Calculated properties

r2SCAN meta-GGA gives a Ga atom (bonded to 5 O; to 4 O without the defect; 2.63 Å from the defect) at interstitial H (charge -1; as a hydroxyl; nearest metals Ga at 2.6 Å, Ga at 2.6 Å, Zn at 3.1 Å, Zn at 3.1 Å and Zn at 3.2 Å) in amorphous InGaZnO4 quenched at 3 K/ps (remark: such values missed their lab check; a learned potential made the glass; metals trap two of the electrons, and in HSE06 such forms are almost never as stable as charge +1; includes a lasting rearrangement of the glass) a C_Q (e²qQ/h) of ⁷¹Ga of 22.9 MHz and an asymmetry parameter of the nuclear quadrupole interaction of 0.66.

r2SCAN meta-GGA predicts that a Ga atom (bonded to 4 O; 3.77 Å from the defect) at an O vacancy (charge 0; the missing O was bonded to 4 Ga; nearest metals Ga at 1.4 Å, Ga at 2.0 Å, Ga at 2.1 Å, Ga at 2.2 Å and Ga at 3.4 Å) in amorphous Ga2O3 (a-Ga2O3) (remark: such values missed their lab check; a learned potential made the glass) has a C_Q (e²qQ/h) of ⁷¹Ga of 18.9 MHz and an asymmetry parameter of the nuclear quadrupole interaction of 0.87.

r²SCAN with semicore states predicts that a Ga atom (bonded to 5 O at 1.82 to 2.14 Å) in amorphous multicomponent oxide with In, Ga and Zn cations in a mole ratio of 1:2:1 (defect-free, quenched sample 3) (remark: such values missed their lab check; a learned potential made the glass) has a C_Q (e²qQ/h) of ⁷¹Ga of -28.1 MHz.

r2SCAN meta-GGA gives a Ga atom (bonded to 5 O; 2.44 Å from the defect) at an O vacancy (charge +2; the missing O was bonded to 3 Ga; nearest metals Ga at 1.9 Å, Ga at 1.9 Å, Ga at 2.4 Å, Zn at 2.7 Å and Zn at 3.1 Å) in amorphous multicomponent oxide with In, Ga and Zn cations in a mole ratio of 1:3:2 (remark: such values missed their lab check; a learned potential made the glass) a C_Q (e²qQ/h) of ⁷¹Ga of 20.5 MHz and an asymmetry parameter of the nuclear quadrupole interaction of 0.33.

HSE06 on r²SCAN geometries predicts that a Ga atom (bonded to 4 O; 3.34 Å from the defect) at an O vacancy (charge +2; the missing O was bonded to 1 In and 2 Ga; nearest metals Ga at 2.4 Å, In at 2.5 Å, Ga at 2.9 Å, Ga at 2.9 Å and Ga at 3.3 Å) in amorphous multicomponent oxide with In, Ga and Zn cations in a mole ratio of 1:4:1 (remark: such values missed their lab check; a learned potential made the glass; the sign means little, as η is near 1) has a C_Q (e²qQ/h) of ⁷¹Ga of -18.7 MHz.